At the r2SCAN meta-GGA level, AsNbPTa (space group No. 25) (-1% biaxial strain parallel to (001)) shows a unit cell dimension a of 3.351 angstrom, a unit cell dimension b of 3.360 angstrom, a unit-cell parameter c of 11.71 angstrom, a density ρ of 9.569 g/cm³, a mean nearest-neighbour (NN) spacing of 2.553 angstrom and a minimum first-shell coordination distance d_min of Ta of 2.520 angstrom.
At the MS2 level, Nb2MoAu (space group Fm-3m) shows a near-Fermi-level density of states (DOS, window half-width ≈ 0.2 eV) of 0.920 states/eV per atom and a mean Fermi velocity ⟨vF⟩ of 3.487 10⁵ m/s.
At the r2SCAN meta-GGA level, B₆Ta₂W (space group No. 166) shows a density ρ of 12.49 g/cm³, a mean nearest-neighbour (NN) spacing of 1.955 angstrom, a unit cell dimension a of 5.291 angstrom, a unit-cell parameter c of 10.04 angstrom and an average of the 12 shortest interatomic distances from the Ta site of 2.435 angstrom.
At the r2SCAN meta-GGA level, As₂SSc₂Te₅ (space group No. 160) (remark: doubtful) shows a me* of 0.34 m₀.
At the PET-OMat-S (machine-learned potential) level, InPd₄Sr (space group No. 216) shows a ΔEf of -0.51 eV per atom.
At the mBJ level, CdInNO (space group Pmc21) (on the lattice of ZnInNO) shows a calculated Eg (direct) of 0.400 eV.
At the HSE06 hybrid DFT level, AlF₆Sr (space group No. 225) shows a softest optical mode frequency at q = 0 (negative if unstable) of 38.13 cm⁻¹.
At the HSE06 hybrid DFT level, Pd2SiGe2 (space group Cm) shows a ΔEf of -0.27 eV per atom.
At the DFT (PBEsol) level, LuCuAl (space group P63/mmc) shows a ρλ along the c-axis of 6.777 10⁻¹⁶ Ω m².
At the HSE06 hybrid DFT level, Cs₂MgPbS₄ (space group No. 121) shows a softest optical mode frequency at q = 0 (negative if unstable) of 35.36 cm⁻¹.
At the r2SCAN+D3(BJ) level, Y5RuAl4 (space group P4/mmm) shows a ΔEf of -0.47 eV per atom.
At the r2SCAN+SOC level, Ag₃CaSi (space group No. 107) shows a calculated Eg of 0.00 eV.